Simulation summary

formula & space group & system & method & remark & result \\
\hline
zircon-type YVO$_{4}$ & - & - & MS2 & - & electron effective mass m* 1.21 m₀ \\
CuInCr4Se8 & I-4m2 & Bi substituting for Se (next to 3 Cr and 1 Cu), 1 in 16 & PBEsol & - & a-axis length 7.462 Å; lattice constant c 10.51 Å; avg. dopant–NN distance (4 neighbors) 2.681 Å; ΔV$_{atom}$/V$_{atom}$ 1.097 % \\
Ti$_{2}$MoGe$_{2}$Si$_{4}$ (001) surface & C222, No. 21 & d$_{slab}$ = 13.1 Å & PBEsol & - & calculated band-gap energy 0.00 eV \\
ScAu$_{2}$Zn (110) surface & Fm-3m, No. 225 & d$_{slab}$ = 9.2 Å & r2SCAN & - & average distance from each atom to its closest neighbor 2.783 Å; distance between the top and bottom atomic planes of the slab 6.990 Å; minimum atomic pair distance r$_{min}$ 2.765 Å \\
BaMgS$_{2}$O$_{8}$ & R-3, No. 148 & neutral Ba vacancy defect, pure-element reservoirs, 48-atom supercell & PBEsol & - & formation energy E$_{f}$ 10.97 eV \\
Ba3ScTi2O9 & P-3m1 & neutral Ba vacancy (site 1 of 2), 30-atom cell & PBEsol & doubtful & near-E$_{F}$ spin polarization -42.09 %; net spin magnetic moment per cell 3.874 μB \\
ScAgSn$_{2}$Se$_{4}$ & P2/m, No. 10 & neutral antisite Sc on the Sn sublattice (site 2 of 2), pure-element reservoirs, 32-atom supercell & PBEsol & - & formation energy E$_{f}$ -2.48 eV \\
CaSn$_{2}$Te$_{3}$ (010) surface & Immm, No. 71 & d$_{slab}$ = 9.4 Å & HSE03 & - & calculated band-gap energy 0.86 eV \\
TiRu$_{2}$Ge & - & slab model of the (110) surface, about 8 Å thick, with tin in place of the outermost germanium & PBEsol & - & average DOS within approximately ±0.2 eV of the Fermi level 0.613 states/eV per atom \\
SrCa2Au3 & P4/mmm & - & PBEsol & - & volume per atom 23.9 Å^3/atom \\
Mg13Mn & C2/m & (110) surface, 14.2 Å film & LDA & not the ground state & workfunction 3.17 eV \\
CsRbPdSe$_{2}$ & Imm2, No. 44 & - & r2SCAN & - & orientationally averaged effective hole mass (harmonic average) 1.232 m₀ \\